Simulation summary

We ran DFT (r2SCAN) on the (111) surface plane of beta-MgPd3 (top layer MgPd3, then MgPd3) and found that its perpendicular relaxation of the outermost magnesium atoms away from the slab's central plane is -0.03 angstrom and its perpendicular relaxation of the outermost palladium atoms away from the slab's central plane is -0.03 angstrom.
We ran DFT (r2SCAN) on the (210) surface plane of inverse spinel MgIn2O4 [P4_122] (top layer half a layer of Mg2O4, then MgIn3O4) and found that its perpendicular relaxation of the outermost magnesium atoms away from the slab's central plane is -0.20 angstrom.
We ran DFT (r2SCAN) on the (110) surface of VTc [Pm-3m] (ending in VTc over VTc) and found that its perpendicular relaxation of the outermost vanadium atoms away from the slab's central plane is -0.09 angstrom and its perpendicular relaxation of the outermost technetium atoms away from the slab's central plane is -0.09 angstrom.
We ran r2SCAN+rVV10 on the (100) surface of GdTe2 [P4/nmm] (ending in GdTe2 over GdTe2) and found that its perpendicular relaxation of the outermost gadolinium atoms away from the slab's central plane is -0.39 angstrom.
We ran DFT (r2SCAN) on the (110) surface plane of N4 Ti3 V1 [Cmmm] (top layer half a layer of Ti, then 2 N) and found that its perpendicular relaxation of the outermost titanium atoms away from the slab's central plane is -0.30 angstrom.
We ran DFT (r2SCAN) on the (21-30) surface plane of 8H-ZnS [P6_3mc] (top layer half a layer of Zn2S2, then Zn3S3) and found that its perpendicular relaxation of the outermost zinc atoms away from the slab's central plane is -0.35 angstrom and its perpendicular relaxation of the outermost sulfur atoms away from the slab's central plane is 0.18 angstrom.
When the (201) surface plane of Mg4 O5 Zn1 [C2/m] (top layer half a layer of Zn, then O) is calculated with DFT (r2SCAN), the perpendicular relaxation of the outermost zinc atoms away from the slab's central plane is -0.10 angstrom.
We ran DFT (r2SCAN) on the (111) surface of ZnPt(CN)4 [P42/mcm] (ending in half a plane of Pt over ZnCN) and found that its perpendicular relaxation of the outermost platinum atoms away from the slab's central plane is -1.77 angstrom.
When the (011) surface plane of Ag4 Pr3 Sn4 [Immm] (top layer PrAg, then Sn) is calculated with DFT (r2SCAN), the perpendicular relaxation of the outermost silver atoms away from the slab's central plane is -0.46 angstrom and the perpendicular relaxation of the outermost praseodymium atoms away from the slab's central plane is -0.18 angstrom.
We ran DFT (r2SCAN) on the (10-10) surface plane of Au1 Ce1 Ge1 [P6_3mc] (top layer half a layer of Ce, then AuGe) and found that its perpendicular relaxation of the outermost cerium atoms away from the slab's central plane is -0.29 angstrom.
When the (-221) surface plane of fibrous red P (top layer P (out of 6 P), then 3 P (out of 7 P), 4 P, 4 P (out of 7 P), 5 P (out of 6 P) and 8 P) is calculated with r2SCAN+rVV10, the perpendicular relaxation of the outermost phosphorus atoms away from the slab's central plane is 0.11 angstrom.
When the (001) surface plane of Mn1 P1 Ta1 [Pnma] (top layer Mn, then P) is calculated with DFT (r2SCAN), the perpendicular relaxation of the outermost manganese atoms away from the slab's central plane is 0.12 angstrom.
We ran DFT (r2SCAN) on the (011) surface of Ir3B2 [Imma] (ending in half a plane of Ir over IrB) and found that its perpendicular relaxation of the outermost iridium atoms away from the slab's central plane is -0.35 angstrom.
When the (100) surface plane of FeB-type ThSi (top layer Th, then Si) is calculated with DFT (r2SCAN), the perpendicular relaxation of the outermost thorium atoms away from the slab's central plane is -0.26 angstrom.
We ran DFT (r2SCAN) on the (110) surface plane of TiO2-II [Pbcn] (top layer O, then Ti) and found that its perpendicular relaxation of the outermost oxygen atoms away from the slab's central plane is -0.08 angstrom.
We ran DFT (r2SCAN) on the (101) surface plane of C3 S6 Ta6 Y1 [C2/m] (top layer 3 S, then YTa6C3) and found that its perpendicular relaxation of the outermost sulfur atoms away from the slab's central plane is 0.08 angstrom.
When the (110) surface plane of andalusite-type Al2GeO5 (top layer 2 O, then half a layer of Al2Ge2O2 and O) is calculated with DFT (r2SCAN), the perpendicular relaxation of the outermost oxygen atoms away from the slab's central plane is -0.12 angstrom.
When the (100) surface of C15 GdFe2 [Fd-3m] (ending in half a plane of Gd over 2 Fe) is calculated with DFT (r2SCAN), the perpendicular relaxation of the outermost gadolinium atoms away from the slab's central plane is 0.07 angstrom.
We ran DFT (r2SCAN) on the (010) surface plane of Ga2 Hf3 Sb1 [Pbcm] (top layer Hf, then Sb) and found that its perpendicular relaxation of the outermost hafnium atoms away from the slab's central plane is -0.26 angstrom.
We ran DFT (r2SCAN) on the (001) surface plane of Ag1 F5 Hf1 [Immm] (top layer F, then AgHfF3) and found that its perpendicular relaxation of the outermost fluorine atoms away from the slab's central plane is -0.01 angstrom.
We ran r2SCAN+rVV10 on the (10-14) surface of Ca4MgTe5 [R-3m] (ending in Te (out of CaTe) over Ca (out of CaTe), Te (out of CaTe), Ca (out of CaTe) and MgTe) and found that its perpendicular relaxation of the outermost tellurium atoms away from the slab's central plane is -0.55 angstrom.
When the (001) surface plane of Ag1 La1 O8 Se2 [P-1] (top layer O, then O and O) is calculated with DFT (r2SCAN), the perpendicular relaxation of the outermost oxygen atoms away from the slab's central plane is 0.04 angstrom.
We ran DFT (r2SCAN) on the (130) surface plane of Al1 O1 Sc3 [Cmcm] (top layer Al, then 3 Sc) and found that its perpendicular relaxation of the outermost aluminum atoms away from the slab's central plane is -0.10 angstrom.
When the (110) surface plane of Ca1 Li1 Mg1 N3 Si1 [C2/m] (top layer N, then LiCa) is calculated with DFT (r2SCAN), the perpendicular relaxation of the outermost nitrogen atoms away from the slab's central plane is -0.12 angstrom.